HSE06 + one-dimensional multiphonon theory run on alpha-GaN, V_{Ga}–Ca_{Ga} pair, net spin 1 μB at charge -1 and 2 μB at charge -2, in a metastable form at charge -2 (remark: one charge is never the lowest (negative U); the pair isn't bound at some charges; such values missed their lab check badly, and real capture can be far faster) finished: electron capture cross-section σ_n at 300 K via direct multiphonon emission, defect charge q = -1 before capture = 1.2e-18 cm², electron capture cross-section σ_n at 150 K via direct multiphonon emission, defect charge q = -1 before capture = 2.9e-21 cm², electron capture cross-section σ_n at 450 K via direct multiphonon emission, defect charge q = -1 before capture = 1.3e-17 cm², C_n (300 K, direct multiphonon capture, defect charge q = -1 before capture) = 3.1e-11 cm³/s, activation energy of the electron capture cross-section near 300 K, charge state -1 = 0.18 eV
RPBE//rev-vdW-DF2 run on cyclo[CCHCHCHCH]_ad + O_ad → cyclo[CCCHCHCH]_ad + OH_ad on the (100) surface of Ir finished: activation energy relative to the separately adsorbed reactants = 1.12 eV